Computed values

Crystal & Symmetry & System & Method & Remark & Result \\
\hline
indium gallium zinc oxide InGaZnO$_{4}$ & No. 10 & Zn on the Ga site next to a Sn-on-In substitution (Zn$_{\mathrm{Ga}}$–Sn$_{\mathrm{In}}$), cation-ordered supercell, global-minimum configuration found per charge state & DD-r2SCAN & the supercell may bias an open shell's anisotropy; not checked against measurements & biaxial strain coefficient of the formation energy ((001) plane, tensile strain positive) in charge state +1, Fermi energy at the valence-band maximum 71 meV/%; dE_f/dε (uniaxial stress ∥ [100], tensile ε > 0, q = +1, E$_{F}$ = E$_{VBM}$) 11 meV/% \\
monoclinic HfO$_{2}$ & No. 14 & Mo-on-Hf substitution (Mo$_{\mathrm{Hf}}$), minimum-energy configuration at every charge state & DD-r2SCAN & the supercell may bias an open shell's anisotropy; not checked against measurements & biaxial strain coefficient of the formation energy, (001) plane, tensile strain positive, charge state q = 0 42 meV/%; dE_f/dε (uniaxial stress ∥ [100], tensile ε > 0, q = 0) 7 meV/% \\